Computed values

Formula, Case, Theory, Remark, Band composition (share of the assigned motion) [%]
alpha-cristobalite SiO2 (101) surface carrying 4.9 × 10¹⁴ single silanols/cm², "band of the bend of OH bonded to Si (mixed with the bend of CH bonded to two C and Hf; Si-O stretch of O bonded to Hf and Si; the higher in wavenumber of 2 such; one mode per cell) at the reacting site after the step O-H* + Hf(MeCp)2Me(OMe) → O-Hf(MeCp)2(OMe)* + CH4, A_cell = 1.6 nm²", r2SCAN+rVV10, the product may have lower forms, 37
(0001)-oriented β-Si3N4 with 6.0 NH2 and 6.0 NH surface species per nm², "band of the rock of NH2 bonded to Si (the lower in wavenumber of 2 such; 2 modes per cell) at the reacting site after the step Ru(dmbd)(CO)3 → Ru(dmbd)(CO)2* + CO (dmbd = 2,3-dimethylbutadiene), A_cell = 1.5 nm²", r2SCAN+rVV10, the product may have lower forms, 75